* Si, Sn–Au complex (SnSi–AuSi), net spin 1 μB at charge 0 and 0 μB at charge -1: HSE06 (remark: such values missed their lab check) emission width at 0 K (electron capture at charge 0) 0.10 eV, emission width at 0 K (hole capture at charge -1) 0.10 eV